Simulation summary

Task: estimate the r²SCAN+rVV10 result for P42/nmc tetragonal ZrO₂, Be on 3.12% of cation sites, compensating O vacancies on 1.56% of O sites (in-plane lattice fixed to the polar phase's (111) plane at -2% biaxial strain, most stable orientation of this phase, one Zr₃₁BeO₆₃ special quasirandom structure).
Answer: volume per cation 33.34 Å³ and mean in-plane stress (tensile positive) -2.2 GPa

Task: estimate the r²SCAN+rVV10 result for (Ca, Hf) co-doped layered hexagonal Al₀.₇₅Sc₀.₂₅N with 2.08% Ca and 2.08% Hf on the cation sites, layers held flat (zero external stress, random alloy modelled by one Al₃₄Sc₁₂HfCaN₄₈ SQS).
Answer: volume per cation 21.66 Å³ and unit-cell c/a ratio 1.254

Task: estimate the r²SCAN+rVV10 result for the polar Pca2₁ phase of HfO₂ with 3.12 cat.% Mn and compensating vacancies on 1.56% of O sites (stress-free, single Hf₃₁MnO₆₃ special quasirandom structure, collective polarization reversal through the nonpolar tetragonal intermediate).
Answer: transition-state cell volume normalised by the number of cation sites 33.16 Å³ and calculated Eg (at the transition state) 2.54 eV

Q: What does r²SCAN+rVV10 give for tetragonal (P42/nmc) Hf0.5Zr0.5O2 with Al on 6.25% of the cation sites and compensating vacancies on 1.56% of the O sites (clamped to the polar phase's (111) plane at 0% biaxial strain, in its own lowest orientation, one quasi-random Hf15Zr15Al2O63 cell) (remark: the tetragonal cell is distorted, and is tetragonal only on average)?
A: The volume per cation is 33.38 Å³ and the mean in-plane stress (tensile positive) is 2.1 GPa.

Q: What does r²SCAN+rVV10 give for antipolar orthorhombic (Pbca) ZrO₂ doped with 18.8 cat.% Sn (zero external stress, random alloy modelled by one Zr₂₆Sn₆O₆₄ SQS)?
A: The volume per cation is 33.46 Å³.

Q: What does r²SCAN+rVV10 give for cerium-doped HfO₂ in the polar Pca2_1 phase, Ce on 6.25% of cation sites ((111) layer under equibiaxial strain of -2%, one Hf₃₀Ce₂O₆₄ special quasi-random cell, domain-wall-free switching through Pbcm with oxygen displaced across the cation layers)?
A: The transition-state cell volume normalised by the number of cation sites is 32.30 Å³ and the calculated Eg (at the transition state) is 2.36 eV.

Q: What does r²SCAN+rVV10 give for Sc-substituted wurtzite GaN (50% cation-site substitution) ((0001) thin film, -2% epitaxial strain, one Ga₂₄Sc₂₄N₄₈ SQS supercell, lowest unconstrained path found for ferroelectric switching of 48 f.u.)?
A: The transition-state cell volume normalised by the number of cation sites is 25.48 Å³, the c/a at the transition state is 1.615 and the calculated Eg (at the transition state) is 2.85 eV.

Q: What does r²SCAN+rVV10 give for polar orthorhombic (Pca21) HfO2 with Mg on 3.12% of the cation sites and compensating vacancies on 1.56% of the O sites ((001) film at -3% biaxial strain, one quasi-random Hf31MgO63 cell)?
A: The volume per cation is 31.78 Å³, the mean polar shift of the anions from ideal fluorite positions is 0.294 Å and the mean in-plane stress (tensile positive) is -15.7 GPa.

Q: What does r²SCAN+rVV10 give for the polar Pca2₁ phase of ZrO₂ with 6.25 cat.% Sc and compensating vacancies on 1.56% of O sites ((001) epitaxial film, +3% biaxial strain, alloy modeled by one Zr₃₀Sc₂O₆₃ SQS)?
A: The volume per cation is 35.38 Å³, the mean polar shift of the anions from ideal fluorite positions is 0.230 Å and the mean in-plane stress (tensile positive) is 10.7 GPa.

Task: estimate the r²SCAN+rVV10 result for polar orthorhombic (Pca21) ZrO2 with Mg on 3.12% of the cation sites and compensating vacancies on 1.56% of the O sites ((001) film at 0% biaxial strain, one quasi-random Zr31MgO63 cell, uniform polarization reversal with the polar and spacer layers swapping roles).
Answer: transition-state cell volume normalised by the number of cation sites 33.94 Å³ and calculated Eg (at the transition state) 4.30 eV

Task: estimate the r²SCAN+rVV10 result for layered hexagonal (held flat) GaN with B on 8.33% of the cation sites (clamped to the wurtzite phase's (0001) plane at -2% biaxial strain, one quasi-random Ga44B4N48 cell).
Answer: volume per cation 22.98 Å³, unit-cell c/a ratio 1.847 and mean in-plane stress (tensile positive) -16.9 GPa

Task: estimate the r²SCAN+rVV10 result for P42/nmc tetragonal HfO₂, Sr on 6.25% of cation sites, compensating O vacancies on 3.12% of O sites (zero external stress, random alloy modelled by one Hf₃₀Sr₂O₆₂ SQS) (remark: the tetragonal cell is distorted, and is tetragonal only on average).
Answer: volume per cation 33.50 Å³